Simulation summary

rev-vdW-DF2 run on the reaction Rh(EtCp)(chd)(g) + 13/2 N2H4(g) → Rh(s) + 13 HCN(g) + 15 H2(g), chd: 1,3-cyclohexadiene (remark: this method missed its lab check, putting depositions too far uphill) finished: electronic reaction energy = 15.70 eV, reaction free energy with each gas at 1 bar (200 °C) = -2.30 eV, reaction free energy with each gas at 1 bar (300 °C) = -5.18 eV, reaction free energy with each gas at 1 bar (400 °C) = -8.12 eV
DFT-HSE06 run on InP (indium(III) phosphide), Cl_P, in its lowest form at each charge finished: relaxation volume (charge +2, Fermi level at the valence band top) = 15.8 Å³, relaxation volume (charge +2, Fermi level at the conduction band bottom) = 44.2 Å³, slope of the formation energy with tensile biaxial strain in the (001) plane (charge +2, Fermi level at the valence band top) = -64 meV/%, slope of the formation energy with tensile strain under uniaxial stress along [110] (charge +2, Fermi level at the valence band top) = -31 meV/%
r2SCAN+rVV10 run on (001)-(2×1) surface of Si0.5Ge0.5 strained to silicon (−2.0%), hydrogen-terminated away from the reaction site, reaction SiHCl3(g) → SiHCl2* + Cl* (dissociative adsorption) at the two atoms of one dimer (bare Si and bare Si), 2.36 nm² cell (remark: one random arrangement of the alloy) finished: length of the new Si-Si bond in the product = 2.34 Å, length of the new Cl-Si bond in the product = 2.08 Å
DFT-HSE06 run on rutile (titania), Cr_Ti (remark: less sure for a partly filled d or f shell; the host's gap is unsure; this method missed its lab check) finished: transition level above valence band (+2/+1) = 0.52 eV, transition level below conduction band (+2/+1) = 2.89 eV, transition level above valence band (-1/-2) = 2.98 eV, transition level below conduction band (-1/-2) = 0.43 eV
ωB97M-V//ωB97X-D3(BJ) run on the gas-phase dissociative ionization e⁻ + Mn(CO)3 → Mn(CO)2 + CO⁺ + 2 e⁻ (remark: not checked against measurements) finished: thermochemical threshold energy at 0 K = 15.11 eV
r2SCAN+rVV10 run on monoclinic ZrO2, space group P21/c, with Ga on 6.25% and Ta on 6.25% of cation sites, stress-free, one quasi-random Zr28Ga2Ta2O64 cell finished: mean Bader charge of Ga = 2.02 e, mean Bader charge of Zr = 2.68 e, mean Bader charge of Ta = 3.04 e, mean Bader charge of O = -1.33 e
DFT-r2SCAN run on fcc Cu(111) / bcc Mo(110) junction, listed from the bottom up, matched at 11:9 surface cells, strained by up to 1%, each crystal's close-packed rows turned from the last one's by 5° (remark: an idealized interface) finished: interlayer spacing (between the lower Cu and the upper Mo) = 2.26 Å, shortest Cu-Mo distance (between the lower Cu and the upper Mo) = 2.64 Å
optB88-vdW//r2SCAN+rVV10 run on bare W(110), 1,3-diisopropylimidazol-2-ylidene adsorbed, 1.13 nm² cell (remark: not checked against measurements) finished: molecular adsorption energy (negative if bound) = -3.38 eV
DFT-PBEsol run on Ruddlesden–Popper (RP) compound Sr3Hf2O7, (001) film at +2% biaxial strain, space group Cmc21, the ideal Ruddlesden-Popper cell's axes a ≤ b, single domain at 0 K and fixed strain (remark: not checked against measurements; the cell is polar, so this may be a frozen ferroelectric's response) finished: mean static permittivity = 31.4, static permittivity normal to the film = 16.7, static permittivity along a = 38.8, static permittivity along b = 38.8, static permittivity along c = 16.7
r2SCAN+rVV10 on rescaled PBEsol geometries run on cubic NiAl (nickel monoaluminide) (Pm-3m, no. 221), [010]-oriented step edge on the aluminum-terminated (100) face, unreconstructed, one layer high, from the vicinal (401) surface with terraces 11.4 Å wide, lowest-energy edge termination in PBEsol at midway chemical potentials, whose least coordinated atom is Al with 8 neighbours, with 0.5 fewer Al atoms per period than the crystal and its terraces would have (remark: such dipoles came out smaller than the few measured ones) finished: step dipole moment per period (positive if it lowers the work function) = -0.161 D
rev-vdW-DF2 on r2SCAN+rVV10 geometries run on SiO2 (amorphous, densified), one CH4 molecule, at one cell's bottleneck, in a ring of 7 Si and 7 O atoms, centred 1.84 Å from the nearest atom of the undisturbed glass, closest contact H to O 1.99 Å (remark: not checked against measurements; the glass is a bond-switching model) finished: barrier to permeation (highest point of the easiest path through the glass, relative to the free gas) = 3.45 eV, barrier to diffusion (highest point of the easiest path through the glass, relative to the lowest site) = 2.91 eV
rev-vdW-DF2 run on methanol adsorbed on clean Pt(111), coverage 0.94 per nm², intact finished: shortest bond from adsorbate O to surface Pt = 2.32 Å
optB88-vdW//r2SCAN+rVV10 run on OH-terminated amorphous HfO2 (6.7 OH nm⁻²), inhibitor layer of butanoic acid (bound by nPrCOOH + OH* → C4H7O2* + H2O), 1.19 nm² cell (remark: r2SCAN+rVV10 missed its lab check on layers' densities and losses; one patch of a glass that a learned potential made) finished: saturation coverage (until sites run out or further molecules gain over 1.0 eV less than the first) = 5.9 molecules per nm²
rev-vdW-DF2//r2SCAN+rVV10 run on δ-ZnCl2(100), reaction Zn(NMe3)2* + 2 Cl* → Zn vacancy + ZnCl2(NMe3)2(g) at a top Zn atom (originally bonded to 4 Cl), 1.82 nm² cell (remark: not checked against measurements; a state may be metastable; includes a rearrangement of the surface) finished: desorption energy of the etch product = 1.35 eV
PBE0-D3(BJ)//ωB97X-D3(BJ) run on gas-phase EI fragmentation WHF5 + e⁻ → [WHF4]⁺ + F + 2e⁻ (remark: not checked against measurements) finished: thermochemical threshold energy at 0 K = 13.18 eV
DFT (LDA) run on B-substituted wurtzite Al0.75Sc0.25N (8.33% cation-site substitution), (0001) film at -1% biaxial strain, one quasi-random Al32Sc12B4N48 cell (remark: not checked against measurements) finished: lattice constant a = 3.154 Å, lattice constant c = 4.955 Å